DFT results

Sr2ZnO2Br2 [C2/m, #12] (in the unit cell of Sr2ZnO2I2) was studied in HLE16, where its calculated E_gap equals 4.9 eV.

the Pt-Cu compound Pt4Cu [I4/m, #87] was studied in r2SCAN+D3(BJ), where its ΔEf equals -0.1 eV per atom.

Within DFT (PBEsol), Ga5PAs4 [I-4m2] (on the lattice of In5PAs4) (remark: without LO-TO splitting) is found to have a highest optical phonon frequency at Γ of 270 cm-1.

Sn3TeS2Se3 [P3m1, #156] was studied in optB88-vdW, where its cell volume per atom equals 27 A^3/atom.

Within DFT (PBEsol), Ge4SSeTe2 [R3m, #160] (3 GPa) is found to have a minimum optical phonon frequency ω_min at the Γ point (imaginary modes negative) of 22.34 cm-1.

the Ca-Mg-Zn-Al compound CaMgZn2Al [I-4m2, #119] was studied in DFT-LDA, where its density of states within about 0.2 eV of the Fermi energy equals 0.506 states/eV per atom.

Within HSE06 hybrid DFT, SrPdCu4 [P-6m2] is found to have a B0 of 82 GPa.

the Sr-Pd-Al compound SrPdAl3 [I4mm, #107] was studied in r2SCAN meta-GGA, where its cell volume per atom equals 21 A^3/atom.

Within GFN1-xTB (tight binding), Ga4AlP4As [I-4m2, #119] is found to have a B0 of 67 GPa.

Within DFT (PBEsol), NbRu2CN2 [Amm2, #38] is found to have a minimum optical phonon frequency ω_min at the Γ point (imaginary modes negative) of -328.2 cm-1.

scandium gallium oxide (Sc3GaO) [P63/mmc, #194] was studied in r2SCAN+D3(BJ)-ATM, where its density of states within about 0.2 eV of the Fermi energy equals 0.987 states/eV per atom and its relative energy vs. the Pm-3m polymorph equals 51.23 meV/atom.

the Mg-Hf-Ni compound MgHfNi2 [Immm, #71] was studied in DFT (PBEsol), where its cell volume per atom equals 14 A^3/atom.

Ba4CaSe5 [R-3m] was studied in PET-MAD-S 1.6 (machine-learned potential), where its cell volume per atom equals 34 A^3/atom.

Within r2SCAN+rVV10, the Y-Cu-Al compound YCuAl [C2/m, #12] is found to have a ΔEf of -0.4 eV per atom.

Within DD-PBE0, Rb2PbZnF6 [Fm-3m] (at 2.5 GPa) is found to have a calculated E_gap of 7.4 eV.

SrMg2NSb [P4/mmm] was studied in N12, where its cell volume per atom equals 20 A^3/atom.

Within HSEsol, ordered Hf0.5Zr0.5Cu2 [F-43m, #216] is found to have a calculated E_gap of 0.0 eV.

Within HSE06 hybrid DFT, CsYSTe [R3m, #160] is found to have a calculated E_gap of 2.0 eV.

GaAl2BP4 [Pmm2] was studied in DFT (PBEsol), where its cell volume per atom equals 18 A^3/atom.

Within r2SCAN meta-GGA, ordered CaS0.75Se0.25 [P4/mmm, #123] is found to have a minimum optical phonon frequency ω_min at the Γ point (imaginary modes negative) of 76.91 cm-1, a mean electronic dielectric constant ε∞ of 4.712, a long-wavelength refractive index n∞ averaged over polarisation directions of 2.171 and an optical birefringence (extraordinary minus ordinary) of -0.003.

Within HSE06 hybrid DFT, the Mn-Co-Al compound Mn2Co3Al [Cmmm, #65] ((100)-plane biaxial strain: +1.5%) is found to have a cell volume per atom of 14 A^3/atom.

In3Ga2Al2As7 [R3m] was studied in DFT (PBEsol), where its second-order elastic constant C44 equals 29.35 GPa, its Poisson's ratio from the Hill-averaged bulk and shear moduli equals 0.275, its Vickers hardness predicted by an empirical model equals 5.037 GPa, its isotropic aggregate VP equals 4.615 km/s, its transverse elastic wave velocity in the polycrystal equals 2.573 km/s and its Debye temperature (elastic) equals 291.7 K.

Within HISS, the Mg-Zn-Al compound MgZnAl [Imma, #74] is found to have a cell volume per atom of 18 A^3/atom.

the Ca-Li-Au-Al compound CaLiAuAl [Cmc21, #36] was studied in rev-vdW-DF2, where its density of states within about 0.2 eV of the Fermi energy equals 0.464 states/eV per atom.

Within DFT (PBEsol), Mg3PBr3 [Pm, #6] is found to have a B0 of 17 GPa.

Within DFT (PBEsol), SrCa2PbTe2Se2 [P2/m, #10] is found to have a CBM effective mass of 0.36 m₀.

Within r2SCAN meta-GGA, InGa2AlSb4 [P3m1] is found to have a ΔEf of -0.2 eV per atom.

the Ta-Nb-Rh-In compound TaNb3Rh4In2 [Amm2, #38] was studied in r2SCAN meta-GGA, where its mean nearest-neighbour (NN) distance of niobium for a coordination number of 14 equals 2.960 angstrom.

titanium manganese rhodium germanide (TiMnRhGe) [F-43m, #216] was studied in SCAN, where its harmonic mean of the directional hole effective masses equals 0.382 m₀.

Within DFT (PBEsol), Y2Ru2GeSi [P4mm, #99] (4 GPa) is found to have a cell volume per atom of 18 A^3/atom.

Cs2ThPbS4 [P2/m] was studied in r2SCAN meta-GGA, where its ε(0) equals 18.

Within DFT (PBEsol), In5NP4 [R3m] (+1.5% uniaxial strain along [0001]) is found to have a cell volume per atom of 23 A^3/atom.